According to r²SCAN, Ca7H12Cl2 [P-6] has an energy of formation of -0.98 eV/atom.

According to r²SCAN, Ba6AuInN2 [Amm2] has a density of 5.83 g/cm³, an energy above competing phases of 111 meV/atom, a cohesive energy of 3.29 eV/atom and a states at Fermi level of 0.67 per eV per atom.

At the r²SCAN level, Cs2NaI [R-3m] shows an energy of formation of -0.81 eV/atom.

At the r²SCAN level, CsTaWO6 [P41] shows a volume of 15.6 Å³/atom.

At the HSE level, RbTaWN4 [Pc] shows a calculated band gap of 2.48 eV.

According to r²SCAN+rVV10, LiBaSb [P-6m2] has a density of 4.65 g/cm³, an energy above competing phases of 19 meV/atom and a cohesive energy of 3.34 eV/atom.

At the r²SCAN level, MgAl2Ge3 [I41/amd] shows a net moment of 0.00 μB/atom.

At the HSE level, Ba3TiO4(O2) [P4/mmm] shows a calculated band gap of 3.24 eV.

At the PBEsol with the coupling to phonons level, InTaS2 [P-6m2] shows a Sommerfeld coefficient γ of 4.55 mJ/(mol K²).

At the r²SCAN+rVV10 level, CaN2 [C2/c] shows a width of the clear window above the lowest plasmon of 1.35 eV, a width of the hyperbolic range of photon energy of 1.61 eV, a chroma C* of 4, a lightness L* of 85, a redness a* of 4 and a yellowness b* of 1.

According to GGA-PBEsol, Ti2H3 [P-4m2] has a resistivity at 300 K of a square wire 8 nm wide of 45.7 μΩ cm and a product of density and phonon-limited resistivity at 300 K of 132.6 μΩ cm g/cm³.

At the r²SCAN level, Ti2CuBe3 [R-3m] shows an energy of formation of -0.23 eV/atom.

According to PBEsol, at 300 K with vibrations, YB2C2 [Pbam] has a volume at 300 K with vibrations by PBEsol of 10.41 Å³ per atom.

According to HSE, Rb2ZnTiO4 [Cmc21] has a calculated band gap of 4.96 eV.

At the at 0 K, r²SCAN+rVV10 level, defect chalcopyrite CdGa2Te4 [I-4] shows a largest clamped Pockels coefficient r of 6.41 pm/V, a clamped n³r in the best direction of 165.1 pm/V and a largest clamped n³r over the permittivity along the field of 14.47 pm/V.

At the r²SCAN level, chalcopyrite MgSnP2 shows a static permittivity of 10.7.